a-SiCN:H (39 at.% H, Si36N22C28H54), reaction Si-C + H2S → Si-SH + H-C of one molecule with one Si-C bond, single site chosen for a low-energy transition state: bond length 1.92 Å, Si under attack with 2 N and 2 C neighbors, departing C with 1 H and 3 Si neighbors and angles to the bond of 93°, 102° and 146° by rev-vdW-DF2 on r2SCAN+rVV10 geometries (remark: barely checked against measurements; the glass is a bond-switching model; probably about 0.2 eV too low, to judge by coupled cluster on molecules; a higher saddle may lie on the way) → relative TS energy ΔETS (w.r.t. the gas-phase reactant and guest-free glass) 0.61 eV, Ea (from the molecule's lowest state next to the bond) 1.09 eV